Computed values

aluminum diffusion along the Σ11 (332)[1-10] symmetric tilt grain boundary in face-centered cubic copper by RPBE (remark: the same calculation in r2SCAN missed its lab check) → E_segr vs the solute in its ground-state site in bulk Cu (<0 = bound) -0.07 eV